According to HSE06, the La_Hg defect in Cu2HgSiTeS3 (space group Cm, no. 8) has a transition level above valence band (+1/0) of 1.20 eV and a transition level below conduction band (+1/0) of 0.01 eV. According to r²SCAN+rVV10 with HSE06 band edges, the As_i defect in BaSr2As2 (space group P-3m1, no. 164) has a transition level above valence band (+2/+1) of 0.29 eV, a transition level below conduction band (+2/+1) of 1.74 eV, a transition level above valence band (+1/0) of 0.91 eV, a transition level below conduction band (+1/0) of 1.11 eV, a transition level above valence band (0/-1) of 0.96 eV and a transition level below conduction band (0/-1) of 1.07 eV. According to r²SCAN+rVV10 with HSE06 band edges, the Si_P defect in NaP15 (space group P-1, no. 2) (site 2i at 0.34 0.69 0.93) (remark: further charges may be stable) has a transition level above valence band (0/-1) of 0.93 eV and a transition level below conduction band (0/-1) of 1.11 eV. According to HSE06, the Mo_As defect in NaW2O5(AsO4) (space group P212121, no. 19) (remark: further charges may be stable) has a transition level above valence band (+1/0) of 3.20 eV and a transition level below conduction band (+1/0) of 0.02 eV. According to PBE0, F on O's site next to interstitial F in bixbyite In2O3 (space group Ia-3) has a transition level above valence band (+1/0) of 0.69 eV. At the HSE06 level, the Dy_Ca defect in Ca5Bi3F (space group I4/mcm, no. 140) (site 4c at 0 0 0) (remark: 4f levels left out) shows a transition level above valence band (+1/0) of 0.42 eV and a transition level below conduction band (+1/0) of 0.00 eV. According to r²SCAN+rVV10 with HSE06 band edges, the V_Te defect in MgHg2Te3 (space group Cmc21, no. 36) (site 8b at 0.16 0.33 0.87) (remark: further charges may be stable) has a transition level above valence band (+2/0) of 0.39 eV and a transition level below conduction band (+2/0) of 0.73 eV. According to HSE06, a vanadium-on-Zr substitution in NaRhZrO4 (space group Imma, no. 74) has a transition level above valence band (+1/0) of 0.23 eV, a transition level below conduction band (+1/0) of 2.85 eV, a transition level above valence band (0/-1) of 1.53 eV, a transition level below conduction band (0/-1) of 1.55 eV, a transition level above valence band (-1/-2) of 2.29 eV and a transition level below conduction band (-1/-2) of 0.79 eV. At the r²SCAN with HSE06 band edges level, the Mg_Ga defect in ZnGa2GeN4 (space group I-42m, no. 121) (remark: further charges may be stable) shows a transition level above valence band (0/-1) of 0.35 eV and a transition level below conduction band (0/-1) of 2.64 eV. According to r²SCAN with HSE06 band edges, the Hf_Al defect in Al7BN8 (space group Cm, no. 8) (site 4b at 0.34 0.24 0.17) has a transition level above valence band (+1/0) of 3.86 eV, a transition level below conduction band (+1/0) of 1.22 eV, a transition level above valence band (0/-1) of 4.28 eV and a transition level below conduction band (0/-1) of 0.81 eV. At the DD-RSH-CAM level, the F_O defect in Nb2O2(Se2O5)(SeO3)2 (space group Pc, no. 7) (site 2a at 0.59 0.1 0.33) (remark: further charges may be stable) shows a transition level above valence band (+1/-1) of 3.61 eV and a transition level below conduction band (+1/-1) of 1.29 eV. At the HSE06 level, Cl on O's site in gamma-Ca2SiO4 (space group Pnma) (site 8d at 0.16 0.56 0.3) shows a transition level above valence band (+1/-1) of 4.95 eV and a transition level below conduction band (+1/-1) of 0.99 eV. At the r²SCAN with HSE06 band edges level, the V_As defect in ZnGaAsS (space group R3m, no. 160) (remark: further charges may be stable) shows a transition level above valence band (+1/0) of 0.75 eV, a transition level below conduction band (+1/0) of 1.17 eV, a transition level above valence band (0/-1) of 0.78 eV, a transition level below conduction band (0/-1) of 1.14 eV, a transition level above valence band (-1/-2) of 1.68 eV and a transition level below conduction band (-1/-2) of 0.24 eV. According to r²SCAN with HSE06 band edges, the Mo_Mg defect in MgMoO4·H2O (space group P-1, no. 2) has a transition level above valence band (+3/+2) of 1.55 eV, a transition level below conduction band (+3/+2) of 4.14 eV, a transition level above valence band (+2/+1) of 2.53 eV, a transition level below conduction band (+2/+1) of 3.16 eV, a transition level above valence band (+1/0) of 4.60 eV and a transition level below conduction band (+1/0) of 1.09 eV. At the HSE06 level, the V_Ca defect in novgorodovaite (Ca2(C2O4)Cl2·2H2O) shows a transition level above valence band (0/-2) of 2.87 eV and a transition level below conduction band (0/-2) of 2.39 eV. At the HSE06 level, the V_Ge defect in LiGeSe2 (space group P-1, no. 2) (site 2i at 0.07 0.62 0.95) (remark: further charges may be stable) shows a transition level above valence band (+2/+1) of 0.44 eV, a transition level below conduction band (+2/+1) of 1.62 eV, a transition level above valence band (+1/0) of 0.57 eV, a transition level below conduction band (+1/0) of 1.49 eV, a transition level above valence band (0/-2) of 1.34 eV and a transition level below conduction band (0/-2) of 0.72 eV. At the HSE06 level, the Mg_Ga defect in BaGa4O7 (space group Pmn21, no. 31) (site 4b at 0.25 0.19 0.48) shows a transition level above valence band (+3/+2) of 0.52 eV, a transition level below conduction band (+3/+2) of 4.06 eV, a transition level above valence band (0/-1) of 1.03 eV and a transition level below conduction band (0/-1) of 3.56 eV. According to r²SCAN with HSE06 band edges, the Mo_C defect in 4H-silicon carbide (site 2b at 1/3 2/3 0.44) (remark: further charges may be stable) has a transition level above valence band (+3/+2) of 0.57 eV, a transition level below conduction band (+3/+2) of 2.58 eV, a transition level above valence band (+2/+1) of 1.30 eV, a transition level below conduction band (+2/+1) of 1.84 eV, a transition level above valence band (+1/0) of 1.81 eV and a transition level below conduction band (+1/0) of 1.33 eV. At the DD-RSH-CAM level, the Al_Zn defect in AgZn3InS5 (space group P1, no. 1) (site 1a at 0.5 0.94 0.79) (remark: further charges may be stable) shows a transition level above valence band (+1/0) of 2.99 eV and a transition level below conduction band (+1/0) of 0.03 eV. At the HSE06 level, Pr on Hg's site in HgCdTe2 (space group P-4m2) (remark: 4f levels left out) shows a transition level above valence band (+1/0) of 0.72 eV and a transition level below conduction band (+1/0) of 0.00 eV. According to HSE06, the Sb_Te defect in BaCaTe4 (space group P4/nbm, no. 125) has a transition level above valence band (0/-1) of 0.03 eV and a transition level below conduction band (0/-1) of 0.82 eV. At the HSE06 level, Y on Rb's site in Rb2YScTe4 (space group P2/m) (site 1e at 0.5 0.5 0) shows a transition level above valence band (+2/+1) of 1.23 eV and a transition level below conduction band (+2/+1) of 0.54 eV. At the r2SCAN level, the (Al_Zr–Sc_Zr) defect complex in monoclinic zirconia (remark: the host may rearrange around Al_Zr–Sc_Zr(0)) shows a transition level above valence band (0/-2) of 0.54 eV. According to HSE06, O on N's site in YSi3N5 (space group P212121) (site 4a at 0.18 0.7 0.7) has a transition level above valence band (+1/-1) of 4.02 eV and a transition level below conduction band (+1/-1) of 1.13 eV.